DFT results

HSE06+D3(BJ) run on WTiS2Se2 (#187), lattice fixed to that of WNbS2Se2 finished: minimum optical phonon frequency ω_min at the Γ point (imaginary modes negative) = 29.93 cm⁻¹
HSE run on FeB (#62), lattice fixed to that of VB (remark: doubtful) finished: minimum optical phonon frequency ω_min at the Γ point (imaginary modes negative) = 182.7 cm⁻¹